With DFT-r2SCAN, we obtain for RaPuO₄(OH)·H₂O (space group P1̄) an average electron effective mass of 25.00 m_0.
Calculations on C₆H₅BKN₃ (space group P1̄) with r2SCAN+rVV10 yield an average electron effective mass of 11.00 m_0.
Calculations on GdCrF6 (space group R-3) with r2SCAN+U yield an average electron effective mass of 10.00 m_0.
With r2SCAN+U, we obtain for Li₄PbMnO₆ (space group C2) an average electron effective mass of 3.90 m_0.
With DFT-r2SCAN, we obtain for Li₃NdTb₂Se₆ (space group C2/m) an average electron effective mass of 0.45 m_0.
With r2SCAN+rVV10, we obtain for GaI₂ (space group R3c) an average electron effective mass of 1.30 m_0.
With DFT-r2SCAN, we obtain for Li₄HfTiO₆ (space group C2) an average electron effective mass of 2.60 m_0.
With r2SCAN+rVV10, we obtain for Cs₂KAuO₂ (space group P4₂/mnm) an average electron effective mass of 0.61 m_0.
Calculations on Ca₂BrClF₂ (space group P4mm) with r2SCAN+rVV10 yield an average electron effective mass of 0.68 m_0.
Calculations on Na₂TmYTe₄ (space group P2/m) with r2SCAN+rVV10 yield an average electron effective mass of 0.49 m_0.
Calculations on chalcopyrite CuFeS₂ with DFT-r2SCAN yield an average electron effective mass of 1.60 m_0.
With r2SCAN+U, we obtain for Li₂W(PO₄)₂ (space group P2₁/c) an average electron effective mass of 6.30 m_0.